Calculated properties

crystal & symmetry & case & method & result \\
\hline
WS$_{3}$ & Pm$\bar{3}$m & ε = +1% along [111], all other strain components zero & r²SCAN & nearest-neighbor distance averaged over all atoms 2.341 Å; minimum first-shell distance around S 2.341 Å; distance from S to its farthest first-shell neighbor 2.341 Å \\
PdNiSn$_{2}$ & P4mm & (001) biaxial strain, ε = +3% & HSE06 & mean density of states in a window of roughly ±0.2 eV centred on E$_{F}$ 0.275 states/eV per atom; Fermi velocity averaged over the Fermi surface 8.219 10⁵ m/s \\
2H-NbS$_{2}$ & - & (0001) biaxial strain, ε = +1.5% & r2SCAN+D3(BJ) & mean density of states in a window of roughly ±0.2 eV centred on E$_{F}$ 0.948 states/eV per atom; strain energy 6.309 meV per atom; average in-plane stress (tensile positive) 3.586 GPa \\
MgGe$_{2}$O$_{5}$ & Cmcm & - & HSE06+BSE & refractive index n at 589 nm with electron-hole interaction 1.920 \\
Sn$_{3}$Ge$_{2}$Si & P3m1 & - & MACE-MPA-0 (machine-learned potential) & bulk elastic modulus 50 GPa \\
Na$_{6}$Si$_{2}$O$_{7}$ & P2/c & - & PBEsol & mean atomic volume 13.3 A^3/atom \\
TiMoTaC$_{3}$ & P3m1 & at a pressure of 12 GPa & r²SCAN & a-axis length 3.068 Å; c-axis length 7.503 Å; mass density 9.794 g/cc; nearest-neighbor distance averaged over all atoms 2.160 Å; minimum first-shell distance around Ti 2.136 Å; distance from Ti to its farthest first-shell neighbor 2.171 Å \\
TaCo$_{2}$ & Fd$\bar{3}$m & uniaxial [111] strain of -4.5% & HSE06 & calculated electronic band gap 0.00 eV \\
NbMoAl6 & P4/mmm & - & rVV10 & mean density of states in a window of roughly ±0.2 eV centred on E$_{F}$ 0.502 states/eV per atom \\
monoclinic AlNbO$_{4}$ & - & uniaxial [010] strain of +1.5% & AM05 & calculated minimum vertical band gap 3.759 eV \\
Sr$_{2}$CN$_{2}$H$_{2}$ & P$\bar{3}$m1 & - & r²SCAN & m$_{h}$* (harmonic average over directions) 1.336 m_e; Voigt–Reuss–Hill shear modulus 11.99 GPa; VRH Young's modulus 33.27 GPa; C$_{11}$ 78.51 GPa; C$_{12}$ 27.58 GPa \\
ordered Ba$_{0.5}$Sr$_{0.5}$Bi$_{2}$O$_{6}$ & C2/m & (001) biaxial strain, ε = +0.8% & PBEsol & conduction-band effective mass 0.41 m_e \\
Fe4CoNi15 & P4/mmm & at 3 GPa & PBEsol & mean atomic volume 10.4 A^3/atom \\
SrCd2P2 & P-3m1 & - & PBEsol & mean atomic volume 23.2 A^3/atom \\
TaCu$_{3}$Al & Cmcm & - & SG4 & calculated electronic band gap 0.00 eV \\
RbInAsH & P63mc & - & HSE06 & bulk elastic modulus 29 GPa \\